Calculated properties

We ran r2SCAN+rVV10 on a neutral Ta-on-Ru antisite in TaRu3B in Pm-3m (35-atom cell) and found that its electronic density of states near the Fermi level (within about 0.4 eV) is 0.393 states/eV per atom.
We ran DFT (r2SCAN) on FeGe2 in P42/mnm and found that its cell volume per atom is 16.4 A^3/atom.
We ran DFT (r2SCAN) on the Fe2ScV (110) surface in #123 (6.2 Å film) (remark: doubtful) and found that its electronic density of states near the Fermi level (within about 0.2 eV) is 1.032 states/eV per atom, its spin polarization near EF is -41.24 % and its maximum local spin moment is 2.511 Bohr magnetons.
We ran PET-OMat-S (machine-learned potential) on the HfSi2Ta2Zr (100) surface in #107 (5.7 Å film) and found that its specific surface energy is 2.29 J/m2.
We ran MACE-MPA-0 (machine-learned potential) on Va(Pd) (q = 0) in Co4PdZr in #216 (24-atom cell, from the pure elements) and found that its formation energy E_f is 2.30 eV.
When a sheet of HfS2Se2Zr in #12 (3 layers) is calculated with rVV10, the theoretical band gap is 0.67 eV.
When the (010) surface of Ir3Co4 in P-1 (10.4 Å film) is calculated with DFT (r2SCAN) (remark: doubtful), the work function Φ is 4.92 eV.
We ran DFT (PBEsol) on Va(Pd) (q = 0) in Ag4BaPd2 in #139 (28-atom cell, from the pure elements) and found that its formation energy E_f is 1.68 eV.
When Y5RuAg4 in P4/mmm is calculated with hybrid DFT (HSE06), the theoretical band gap is 0.00 eV.
When Ga6Ni5 in #12 is calculated with r2SCAN+rVV10, the electronic density of states near the Fermi level (within about 0.4 eV) is 0.398 states/eV per atom.
When Bi(Sb) in Ba2Mg4SbSn3 in #115 (1 in 4) is calculated with hybrid DFT (HSE06) (remark: doubtful: it includes the strain energy of another functional's geometry), the substitutional energy is 0.18 eV.
When S(O) in BiCa2LaO6 in #148 (4.17% S) is calculated with HISS+SOC, the theoretical largest Eg near the Fermi energy is 3.885 eV and the theoretical highest occupied to lowest unoccupied eigenvalue gap is 3.885 eV.
When O(N) (site 3 of 4) in CHf2N in #25 (1 in 8) is calculated with DFT (PBEsol), the substitutional energy is -1.28 eV.
When Pt(Co) (next to 1 Co, 2 Fe, 7 Ni and 2 Pd) in Co3Fe3Ni9Pd in #6 (1 in 6) is calculated with DFT (r2SCAN), the substitutional energy is -0.27 eV.
When CoLa4Pd in #10 is calculated with DFT (r2SCAN), the electronic density of states near the Fermi level (within about 0.4 eV) is 0.965 states/eV per atom.
When Ga(Se) (q = 0) (site 3 of 3) in Ga4SSe3 in #187 (48-atom cell) is calculated with r2SCAN+D3(BJ), the mean outward NN displacement Δr around the defect is 0.105 Å and the displacement d_max of the most displaced host atom is 0.172 Å.
We ran BEEF-vdW on Ti(Ge) (q = 0) in Ge2PtTi6 in #189 (27-atom cell, from the pure elements) (remark: doubtful: it includes the strain energy of another functional's geometry) and found that its formation energy E_f is 2.12 eV.
When the (101) surface of Ti3Ru2Pt in P4/mmm (5.9 Å film) is calculated with DFT (PBEsol), the electronic density of states near the Fermi level (within about 0.2 eV) is 0.957 states/eV per atom.
We ran DFT-LDA on the Al2CoHf (001) surface in #63 (13.2 Å film) and found that its theoretical band gap is 0.00 eV.
We ran EAM (force field) on AgCo2Ni in #139 and found that its wavenumber of the lowest-lying optical phonon at the Brillouin zone centre (negative if imaginary) is 138.7 cm⁻¹.
We ran DFT (PBEsol) on Mn(Cr) (site 2 of 3) in C6Cr3Mo2W in #156 (16.7% Mn) and found that its electronic density of states near the Fermi level (within about 0.4 eV) is 0.336 states/eV per atom.
When the C3Si2Ti (11-20) surface in #156 (9.4 Å film) is calculated with hybrid DFT (HSE06) (remark: doubtful: it includes the strain energy of another functional's geometry), the specific surface energy is 2.35 J/m2.
When the Ge2PdTi2 (100) surface in #127 (12.8 Å film) is calculated with DFT (r2SCAN), the work function Φ is 3.70 eV.
When a sheet of HfTe8TiZr2 in #10 (1 layer) is calculated with HSE06+D3(BJ), the work function Φ is 4.83 eV.